First-principles data

Calculations on holes in triclinic Sc2S3 (scandium sesquisulfide) in P-1, no. 2 with HSE06 + spin-orbit coupling yield a Seebeck coefficient (1e+18 cm⁻³ doping, 900 K) of 672 μV K⁻¹, a Seebeck coefficient (1e+19 cm⁻³ doping, 900 K) of 474 μV K⁻¹, a Seebeck coefficient (1e+20 cm⁻³ doping, 900 K) of 281 μV K⁻¹ and a Seebeck coefficient (1e+21 cm⁻³ doping, 900 K) of 119 μV K⁻¹.